Simulation summary

Formula; Space group; Method; Remark; Hole mass (harmonic mean over directions) [m_e]
AuNaI6; P-1; DFT-r2SCAN; doubtful; 0.483